MnP-type platinum monosilicide, (001) surface plane, 11.8 Å film; rev-vdW-DF2 (remark: doubtful: it includes the strain energy of another functional's geometry); γ_surf: 1.7 J/m²
TaZrNb₂W₂ (Pmma, No. 51); PBEsol; volume per atom: 18 Å³ per atom
MnP-type palladium monogermanide (Pnma, No. 62), (010) surface plane, 3.6 Å film; PBE; work function Φ: 4.8 eV
PdNb2S6 (C2/m), sheet, 1 layer; PBE+D3(BJ); electronic DOS in a window of about ±0.2 eV centered on the Fermi energy: 0.161 states/eV per atom